Calculated properties

With HSE06+D3, we obtain for C2H6Zn (space group P2_1/c) (at 4 GPa) (remark: without LO-TO splitting) a highest zone-center phonon frequency of 3168 cm⁻¹.
Calculations on Sn2HfBr8 (space group C2/m) with vdW-DF2 yield a mean electron effective mass of 0.62 electron masses.
Calculations on FeCu7 (space group Fm-3m) with HISS (remark: not the ground state) yield a lowest optical phonon at the zone centre (negative if imaginary) of 96.54 cm⁻¹.
Calculations on ScPt2Cd (space group P4/mmm) with DFT-LDA yield a density of states within about 0.2 eV of the Fermi level of 0.277 states/eV per atom and a mean Fermi velocity of 7.444 10⁵ m/s.
With HSE06+D3(BJ), we obtain for urea phase IV (CH4N2O) (at 2 GPa) (remark: without LO-TO splitting) a highest zone-center phonon frequency of 3651 cm⁻¹.
With r2SCAN50, we obtain for Ga2InP2As (space group Pmm2) a theoretical band gap of 3.75 eV.
With MACE-MPA-0 (machine-learned potential), we obtain for CaSnN2 (space group P4/nmm) a lowest optical phonon at the zone centre (negative if imaginary) of -50.91 cm⁻¹.
With r2SCAN+rVV10, we obtain for Nb2CoZn (space group P4/mmm) a formation energy of -0.02 eV per atom.
With rSCAN, we obtain for B5AlN4P2 (space group R3) (biaxially strained by -1% in the (0001) plane) a hole mass (harmonic mean over directions) of 0.756 m_e, an energy relative to the unstrained cell of 3.991 meV/atom and a mean in-plane stress, positive in tension of -7.078 GPa.
Calculations on CrInTe4 (space group P2/m) (-4.5% uniaxial strain along [010], other dimensions held) with M06-SX yield a theoretical band gap of 0.00 eV.
With PET-MAD-S 1.6 (machine-learned potential), we obtain for Hf3TaC4 (space group Pm-3m) (remark: without LO-TO splitting) a highest zone-center phonon frequency of 577 cm⁻¹.
With r2SCAN meta-GGA, we obtain for hcp Sc (space group P6_3/mmc) a density of states within about 0.4 eV of the Fermi level of 1.688 states/eV per atom.
With PET-MAD-S 1.6 (machine-learned potential), we obtain for Cd2Sn2SeS3 (space group I4/mmm) a shear modulus (Hill average) of 27.52 GPa, a Young's modulus (Hill average) of 71.57 GPa, an elastic constant C11 of 116.2 GPa, an elastic constant C12 of 30.01 GPa, an elastic constant C13 of 31.56 GPa and an elastic constant C33 of 119.0 GPa.
With r2SCAN-L, we obtain for Ni2In-type Mn2Sn (FM ordering) a density of states within about 0.4 eV of the Fermi level of 0.621 states/eV per atom, a spin polarisation near the Fermi level of -21.36 % and a largest spin moment on one atom of 3.267 μB.
With MACE-MPA-0 (machine-learned potential), we obtain for UFe2P2 (space group P4/nmm) (+0.5% biaxial strain in the (001) plane) a lowest optical phonon at the zone centre (negative if imaginary) of 60.40 cm⁻¹.
Calculations on LuCo (space group Pm-3m) with DFT (PBEsol) yield a volume of 16.5 Å³ per atom.